First-principles data

Within PET-OMAD-S (machine-learned potential), Ti2GaSb3 [P-4m2] (remark: without LO-TO splitting) is found to have a maximum zone-center phonon frequency (no LO-TO splitting) of 259 1/cm.
Within GGA-PBEsol, ordered Ge0.75Sn0.25O2 [C2/m, No. 12] (remark: without LO-TO splitting) is found to have a maximum zone-center phonon frequency (no LO-TO splitting) of 792 1/cm.
La2Au3Zn [Pmm2, No. 25] was studied in MACE-MPA-0 (machine-learned potential) (remark: without LO-TO splitting), where its maximum zone-center phonon frequency (no LO-TO splitting) equals 169 1/cm.
theta-TaN [P-6m2] (+0.75% biaxial strain in the (10-10) plane) was studied in PET-MAD-S 1.6 (machine-learned potential) (remark: without LO-TO splitting), where its maximum zone-center phonon frequency (no LO-TO splitting) equals 490 1/cm.
Within HSE06+D3(BJ), TiNbSe4 [P-3m1] (remark: without LO-TO splitting) is found to have a maximum zone-center phonon frequency (no LO-TO splitting) of 359 1/cm.
FePdRhGe [F-43m, No. 216] was studied in SevenNet-0 (machine-learned potential) (remark: without LO-TO splitting), where its maximum zone-center phonon frequency (no LO-TO splitting) equals 193 1/cm.
Pt2CuIn [I4/mmm, No. 139] was studied in GGA-PBEsol (remark: without LO-TO splitting), where its maximum zone-center phonon frequency (no LO-TO splitting) equals 199 1/cm.
Na2CdGeSe4 [I-42m, No. 121] was studied in PET-OMat-S (machine-learned potential) (remark: without LO-TO splitting), where its maximum zone-center phonon frequency (no LO-TO splitting) equals 263 1/cm.
TaIrPtNi [Pmmm] was studied in MACE-MPA-0 (machine-learned potential) (remark: without LO-TO splitting), where its maximum zone-center phonon frequency (no LO-TO splitting) equals 201 1/cm.
CdPbSe2 [P4/mmm] was studied in vdW-DF2 (remark: without LO-TO splitting), where its maximum zone-center phonon frequency (no LO-TO splitting) equals 112 1/cm.
L12 CrPd3 [Pm-3m, No. 221] was studied in r²SCAN (remark: not the ground state; without LO-TO splitting), where its maximum zone-center phonon frequency (no LO-TO splitting) equals 218 1/cm.
ordered Mg0.75Zn0.25S [R-3m, No. 166] was studied in r2SCAN+D4 (remark: without LO-TO splitting), where its maximum zone-center phonon frequency (no LO-TO splitting) equals 400 1/cm.